Within r²SCAN, Ti₂Nb₂Cr₆CoNi (P2/m, No. 10) is found to have a mean Ti-site bond distance (CN = 16) of 2.848 angstrom. Ti₂Ni₇ (C2/m, No. 12) was studied in r²SCAN, where its mean Ti-site bond distance (CN = 16) equals 2.764 angstrom. ordered TiW₀.₅Mo₀.₅Cr (C2/m, No. 12) was studied in r²SCAN, where its mean Ti-site bond distance (CN = 16) equals 2.990 angstrom.